With SevenNet-0 (machine-learned potential), we obtain for SnGe6Pb (P3m1) an energy of formation of 0.1 eV per atom. With DFT (LDA), we obtain for BeTeO4 (I-4) an energy of formation of -1.7 eV per atom. With SCAN, we obtain for InGa4Sb5 (Cm) (remark: doubtful: it includes the strain energy of another functional's geometry) an energy of formation of -0.2 eV per atom. With PET-MAD-S 1.6 (machine-learned potential), we obtain for TiNb2TaSi4 (Pmm2) an energy of formation of -0.4 eV per atom. Calculations on Ba2P (R-3m) with PET-OMAD-S (machine-learned potential) (remark: doubtful: it includes the strain energy of another functional's geometry) yield an energy of formation of -0.8 eV per atom. As measured, LaAlO3 (perovskite, R-3c) has a formation enthalpy of -1801.6 kJ/mol (298 K). With DFT-PBE, we obtain for LaAlO3 (I4/mcm) an energy of formation of -3.3 eV per atom. With DFT-PBE, we obtain for AgCu2Al (F-43m) an energy of formation of -0.1 eV per atom. With PBE+U, we obtain for KCuVO3 (C2/c) an energy of formation of -1.9 eV per atom.